First-principles data

Compound & Symmetry & Theory & Result \\
\hline
Ca$_5$Sn$_2$Te$_2$ & #64 & r2SCAN+rVV10 & average net Bader charge per Ca atom 1.39 e; average net Bader charge per Sn atom -1.91 e; average net Bader charge per Te atom -1.56 e \\
Fe$_7$GaN$_2$ & #225 & r²SCAN & average net Bader charge per Fe atom 0.45 e; average net Bader charge per Ga atom -0.07 e; average net Bader charge per N atom -1.53 e \\
Sc3Co2Ga9 & Immm & r²SCAN & average net Bader charge per Sc atom 1.50 e; average net Bader charge per Co atom -0.45 e; average net Bader charge per Ga atom -0.40 e \\
C6H8N4O4 & Cc & r2SCAN+rVV10 & average net Bader charge per C atom 0.42 e; average net Bader charge per H atom 0.33 e; average net Bader charge per O atom -0.75 e; average net Bader charge per N atom -0.54 e \\